Calculated properties

NiPd (space group R-3m) by GGA-PBE -> magnetic moment 0.53 μB/atom